Simulation summary

1. 5-layer stack of WS2 in AbA BcB CaC BcB CaC stacking, registry given bottom first, anions in caps: r2SCAN+rVV10 (remark: not checked against measurements) valence band maximum relative to the vacuum above (at Γ) -5.349 eV, share of the valence band maximum on layer 1 from the bottom 4 %, share of the valence band maximum on layer 2 from the bottom 22 %, share of the valence band maximum on layer 3 from the bottom 41 %, share of the valence band maximum on layer 4 from the bottom 27 %, share of the valence band maximum on layer 5 from the bottom 6 %
2. 4-layer WSe2 slab with the stacking sequence AbA/BcB/CaC/BcB, registry given bottom first, anions in caps: r2SCAN+rVV10 (remark: not checked against measurements) valence band maximum relative to the vacuum above (at Γ) -5.067 eV, share of the valence band maximum on layer 1 from the bottom 6 %, share of the valence band maximum on layer 2 from the bottom 34 %, share of the valence band maximum on layer 3 from the bottom 48 %, share of the valence band maximum on layer 4 from the bottom 12 %, conduction band minimum relative to the vacuum above (at 0.53 of the way from Γ to K) -3.778 eV